Calculated properties

According to OFR2, Ag1 Pd2 Sn1 (space group #123) has a density of states within about 0.2 eV of the Fermi level of 0.440 states/eV per atom.

According to r2SCAN meta-GGA, Sb2Ga2AlN5 (space group R3m) has a density of states within about 0.2 eV of the Fermi level of 0.500 states/eV per atom.